Simulation summary

formula & symmetry & case & theory & remark & result \\
\hline
amorphous InGaZnO4 of low density (4.75 g/cm³) & - & Ga atom (bonded to 4 O; 3.39 Å from the defect) at an O vacancy holding one H (charge +1; as H on metal; the missing O was bonded to 1 In and 2 Ga; nearest metals In at 2.0 Å, Ga at 2.7 Å, Ga at 2.9 Å, Zn at 3.2 Å and Zn at 3.3 Å) & LAK on r2SCAN geometries & such values missed their lab check; a learned potential made the glass; includes a lasting rearrangement of the glass & quadrupole coupling C_Q of ⁷¹Ga -14.2 MHz \\
MoO2Cl2 adsorbed on bare Ru(0001) & - & coverage 0.99 per nm², intact & r2SCAN+rVV10 & partly dissociated, with a bond stretched by over 18%; at best metastable, as a reacted form is lower in r2SCAN+rVV10 & deformation energy of the surface 0.38 eV; deformation energy of the adsorbate 5.22 eV; interaction energy of the deformed adsorbate and surface -9.29 eV; nonlocal dispersion term of the adsorption energy -0.77 eV; zero-point energy change on adsorption 0.00 eV; highest harmonic wavenumber of the adsorbate 773 cm-1 \\
surface decomposition of Si2Cl6* to SiCl2SiCl3* + Cl* on the Si termination of TiSi2(111) in the C54 phase & - & - & optB88-vdW//rev-vdW-DF2 & not checked against measurements & reaction energy (each species adsorbed separately) -0.84 eV \\
α-cristobalite SiO2(101) surface with 4.9 single silanol groups per nm² & - & C atom (in a molecule with no bond to the surface; bonded to 3 H and C; one of 2 alike) of intact adsorbed iPrOH, coverage 0.61 per nm² & r2SCAN ΔSCF on r2SCAN+rVV10 geometries & its lab check passed, but had no case like this & core-level C 1s binding energy (from the vacuum level of the adsorbate-free surface, calibrated to one measured line) 290.71 eV \\
zinc monoxide & - & (Cu_Zn–V_Zn) defect complex, charge 0, spin 3/2, about C1 symmetry, nucleus: O with 3 Zn at 2.00 to 2.01 Å, 3.89 Å from the atom with the most spin & HSE & sensitive to the k-mesh & isotropic ¹⁷O hyperfine coupling a -18.6 MHz; axial ¹⁷O hyperfine coupling b (A∥ = a + 2b) -42.4 MHz; quadrupole coupling eQVzz/h of ¹⁷O -13.3 MHz; field-gradient asymmetry η 0.01; net spin on the atom (in its Voronoi cell) 0.861 electrons; net s spin on the atom (in its PAW sphere) 0.013 electrons \\
5-layer stack of H-MoTe2 in AbA BcB AbA BcB AbA stacking & - & sites lettered from the bottom, anions in capitals & rev-vdW-DF2 & not checked against measurements & valence band maximum relative to the vacuum above -4.961 eV; conduction band minimum relative to the vacuum above -4.136 eV \\
copper dialuminide & I4/mcm & self-supporting film (orientation (100), thickness 1.7 nm), 17 atomic layers, both faces Al-terminated and cut 1.09 Å above the next Al layer & r²SCAN & - & density of states at the Fermi level 0.322 states/(eV atom) \\
amorphous In-Ga-O with In:Ga = 1:5 & - & O atom (bonded to 3 Ga; 2.87 Å from the defect) at an O vacancy (charge 0; the missing O was bonded to 4 Ga; nearest metals Ga at 1.3 Å, Ga at 1.6 Å, Ga at 2.3 Å, Ga at 2.3 Å and Ga at 3.4 Å) & r²SCAN & such values missed their lab check; a learned potential made the glass & quadrupole coupling C_Q of ¹⁷O 4.88 MHz; field-gradient asymmetry η 0.38 \\
LaCoAl4 & Pmma & r2SCAN structure, axes b < c < a & GGA-PBEsol & - & product ρλ of resistivity and mean free path (constant mean free path, along a) 55.4 ×10⁻¹⁶ Ω m²; product ρλ of resistivity and mean free path (constant mean free path, along b) 71.7 ×10⁻¹⁶ Ω m²; product ρλ of resistivity and mean free path (constant mean free path, along c) 49.0 ×10⁻¹⁶ Ω m²; product ρλ of resistivity and mean free path (constant mean free path, from the conductivity's mean over directions) 57.2 ×10⁻¹⁶ Ω m² \\
CH2CHCH2 on Si-terminated CoSi2(111) with 16.1 preadsorbed Si atoms per nm² & - & 1.12 nm² cell & r2SCAN+rVV10//rev-vdW-DF2 & the same calculation in rev-vdW-DF2 missed its lab check on clean surfaces & formation energy (against CH4(g) and H2(g)) 2.06 eV; change in adsorption energy from the clean surface (positive if weaker) -0.42 eV \\
gas-phase dissociation RuMeF⁻ → RuF⁻ + CH3 & - & - & ωB97M-V//ωB97X-D3(BJ) & not checked against measurements; a structure keeps a stray imaginary mode & dissociation energy at 0 K 3.07 eV \\
the gas-phase dissociation Al(allyl)2 → Al(allyl) + allyl & - & - & r2SCAN-D4//ωB97X-D3(BJ) & not checked against measurements & bond dissociation energy at 0 K 1.26 eV \\
gaseous AlF3(OMe2) & - & name: (dimethyl ether)trifluoroaluminium & ωB97X-D3(BJ) & - & Al-F distance (center to ligand) 1.661 Å; Al-O distance 1.902 Å; smallest F-Al-F angle 116 degrees; largest F-Al-F angle 119 degrees; smallest F-Al-O angle 100 degrees; largest F-Al-O angle 101 degrees \\
gaseous SiH(NMe2)2 & - & name: bis(dimethylamido)hydridosilicon & CCSD(T)//ωB97X-D3(BJ) & not checked against measurements & vertical ionization energy 6.61 eV; adiabatic ionization energy 5.38 eV; vertical electron affinity 0.27 eV; adiabatic electron affinity 1.06 eV; anion vertical detachment energy 1.96 eV \\
the reaction ScBr3* + H* → ScBr2* + HBr* on Al/Sc-terminated Al3Sc(111) & - & - & r2SCAN+rVV10//rev-vdW-DF2 & this method puts whole depositions too far uphill & reaction energy (each species adsorbed separately) 2.70 eV \\
amorphous indium gallium zinc oxide with an atomic ratio of In:Ga:Zn = 1:2:1 & - & O atom (neighbours Ga at 1.88 Å (which has 4 O), Ga at 1.92 Å (5 O), Ga at 1.93 Å (4 O), Zn at 2.30 Å (5 O); 2.41 Å from the defect) at interstitial H (charge -1; as H on metal; nearest metals Ga at 1.7 Å, Zn at 1.7 Å, Ga at 2.5 Å, Zn at 2.7 Å and Ga at 3.0 Å) & r²SCAN & such values missed their lab check; a learned potential made the glass; usually not the lowest form at this charge; includes a lasting rearrangement of the glass & quadrupole coupling C_Q of ¹⁷O 4.14 MHz; field-gradient asymmetry η 0.31 \\